DFT results

monoclinic Au3Pd4Zr2 (space group No. 12) | r2SCAN (remark: metallic, and in good metals electrons carry most of the heat) | bulk over shear modulus 2.95 | longitudinal sound speed 4.37 km/s | transverse sound speed 2.11 km/s | mean sound speed 2.37 km/s | Debye temperature 275 K | minimum lattice thermal conductivity 0.73 W/(m K)
monoclinic C10H7BF2 (space group No. 14) | r²SCAN+rVV10 | electrons per atom (filled shells, F 2p) 5.5 | band centre from the valence band top (filled shells, F 2p) -6.53 eV
cubic AgOsLu2 (space group No. 225) | r2SCAN | mean Bader charge (Lu) 1.52 e | mean Bader charge (Os) -2.11 e | mean Bader charge (Ag) -0.92 e
trigonal RhCoKF6 (space group No. 149) | r²SCAN+U | electrons per atom (filled shells, K 3p) 6.0 | band centre from the valence band top (filled shells, K 3p) -11.41 eV | electrons per atom (filled shells, Co 3d) 7.1 | band centre from the valence band top (filled shells, Co 3d) -2.52 eV | electrons per atom (filled shells, Rh 4d) 7.1 | band centre from the valence band top (filled shells, Rh 4d) -1.75 eV
cubic Sn3Sc4 (space group No. 220) | r2SCAN | interband ε2 (3 eV) 12 | interband ε2 (5 eV) 10
tetragonal UPdNiO6 (space group No. 102) | r²SCAN+U | mean Bader basin volume (Ni) 8.7 Å³ | mean Bader basin volume (Pd) 11.1 Å³ | mean Bader basin volume (U) 14.1 Å³ | mean Bader basin volume (O) 12.0 Å³
monoclinic BePbGeO4 (space group No. 8) | r2SCAN | electrons per atom (filled shells, Pb 6s) 1.8 | band centre from the valence band top (filled shells, Pb 6s) -4.93 eV | electrons per atom (filled shells, Pb 6p) 0.9 | band centre from the valence band top (filled shells, Pb 6p) -2.50 eV | electrons per atom (filled shells, Ge 4s) 0.6 | band centre from the valence band top (filled shells, Ge 4s) -7.41 eV
cubic Rh2AuS4 (space group No. 227) | r2SCAN | absorption of a small sphere in water (400 to 700 nm) 12 μm²/μm³ | absorption of a small sphere in water (700 to 1350 nm) 2.7 μm²/μm³
monoclinic BeNa4Cl6 (space group No. 9) | HSE06 | computed least direct gap 6.53 eV | computed band gap with spin-orbit coupling 6.52 eV
C18H18O4 (space group P-1) | r²SCAN+rVV10 | energy above hull 203 meV/atom | cohesive energy 5.00 eV/atom | density 1.40 g/cm³
orthorhombic Zn5Sr (space group No. 63) | r2SCAN | mean interband ε2 from 800 to 2500 nm 33
triclinic ordered CsMg0.5Hg0.5I3 (space group No. 1) | r²SCAN+rVV10 | nearest neighbours (Mg–I) 2.68 Å | nearest neighbours (Hg–I) 2.73 Å | nearest neighbours (Cs–I) 3.80 Å
CuMnSbO6 (space group P42nm) | r²SCAN+U shifted to the HSE06 gap | computed onset above band gap 0.35 eV | onset of direct absorption at 10 per μm 2.28 eV | direct absorption at 589 nm 0.34 per μm | efficiency of an ideal solar cell 0.5 μm thick by direct absorption 16.4 %
cubic GaCr6Si (space group No. 200) | r2SCAN | plasma frequency 2.67 eV | rms Fermi velocity 2.89 ×10⁵ m/s | resistivity times mean free path 20.6 ×10⁻¹⁶ Ω m²
La2AgGaTe5 (space group Cmc21) | r²SCAN+rVV10 | energy above hull 45 meV/atom | cohesive energy 4.16 eV/atom | density 6.65 g/cm³ | formation energy with spin-orbit coupling -1.135 eV/atom
hexagonal Ga3PdY3Si2 (space group No. 189) | r2SCAN | field gradient Vzz (Y) -2.35 ×10²¹ V/m² | field gradient's asymmetry (Y) 0.14 | field gradient Vzz (Pd) -0.10 ×10²¹ V/m² | field gradient's asymmetry (Pd) 0.00 | quadrupole coupling size (Pd) 1.59 MHz | highest NQR line (Pd) 0.477 MHz
C21H13BF2N2S (space group P-1) | HSE06 | computed least direct gap 2.05 eV | computed band gap with spin-orbit coupling 2.01 eV
(H3O)Cl·5H2O (space group Pbcm) | r²SCAN+rVV10 shifted to the HSE06 gap | refractive index at 589 nm (along a) 1.48 | refractive index at 589 nm (along b) 1.50 | refractive index at 589 nm (along c) 1.52
tetragonal Rh2CaGeSi (space group No. 129) | r2SCAN | field gradient Vzz (Ca) 1.24 ×10²¹ V/m² | field gradient's asymmetry (Ca) 0.00 | quadrupole coupling size (Ca) 1.23 MHz | highest NQR line (Ca) 0.263 MHz | field gradient Vzz (Ge) -6.87 ×10²¹ V/m² | field gradient's asymmetry (Ge) 0.00
tetragonal GaBa4Sb4 (space group No. 137) | r²SCAN+rVV10 | nearest neighbours (Ga–Sb) 2.72 Å | nearest neighbours (Ba–Ga) 3.39 Å
triclinic C4H14Cl2N2S2Te (space group No. 2) | r²SCAN+rVV10 | bulk over shear modulus 2.17 | longitudinal sound speed 3.18 km/s | transverse sound speed 1.70 km/s | mean sound speed 1.90 km/s | Debye temperature 248 K | minimum lattice thermal conductivity 0.70 W/(m K)
monoclinic Mo3ZrCs2O12 (space group No. 15) | r2SCAN | field gradient Vzz (Cs) 3.64 ×10²¹ V/m² | field gradient's asymmetry (Cs) 0.63 | quadrupole coupling size (Cs) 0.302 MHz | highest NQR line (Cs) 0.062 MHz | field gradient Vzz (Zr) 3.61 ×10²¹ V/m² | field gradient's asymmetry (Zr) 0.91
orthorhombic ordered YGe0.5Si0.5 (space group No. 38) | r2SCAN | nearest neighbours (Ge–Si) 2.59 Å | nearest neighbours (Y–Si) 2.96 Å | nearest neighbours (Y–Ge) 2.97 Å
monoclinic TbKGeS4 (space group No. 4) | r²SCAN+rVV10 | elastic constant (C44) 10.0 GPa | elastic constant (C55) 15.2 GPa | elastic constant (C66) 18.1 GPa | elastic constant (C15) -9.7 GPa | elastic constant (C25) 0.1 GPa | elastic constant (C35) 0.6 GPa
orthorhombic C16H16CaO5S (space group No. 36) | r²SCAN+rVV10 | bulk modulus 13 GPa
FeIn2SbO7 (space group Imma) | r²SCAN+U shifted to the HSE06 gap | refractive index at 589 nm (along a) 2.20 | refractive index at 589 nm (along b) 2.18 | refractive index at 589 nm (along c) 2.18
Rb2KCeF6 (space group P21/c) | r²SCAN+U | mean Bader charge (Rb) 0.91 e | mean Bader charge (K) 0.89 e | mean Bader charge (Ce) 2.28 e | mean Bader charge (F) -0.83 e
tetragonal Ga2CoMn (space group No. 123) | r2SCAN | colour CIELAB (L*) 78 | colour CIELAB (a*) -2 | colour CIELAB (b*) 4 | colour CIELAB (C*) 5
Ru3AlGe2 (space group Cmmm) | r2SCAN | mean interband ε2 from 800 to 2500 nm 9.7
monoclinic C13H10Br2N2 (space group No. 15) | r²SCAN+rVV10 | quadrupole coupling size (Br) 564 MHz | highest NQR line (Br) 282 MHz
AgAsSe2 (space group P3m1) | r²SCAN+rVV10 shifted to the HSE06 gap | refractive index at long wavelengths 3.80 | electronic permittivity 14.5 | refractive index at 589 nm 3.33 | birefringence at long wavelengths 0.842 | birefringence at 589 nm 0.434 | onset of direct absorption at 1 per μm 0.65 eV
orthorhombic In4PtPdY2 (space group No. 38) | r2SCAN | plasma frequency 3.77 eV | rms Fermi velocity 5.61 ×10⁵ m/s | resistivity times mean free path 21.0 ×10⁻¹⁶ Ω m² | lowest plasma frequency 2.91 eV | highest plasma frequency 4.52 eV | resistivity times mean free path along best axis 14.8 ×10⁻¹⁶ Ω m²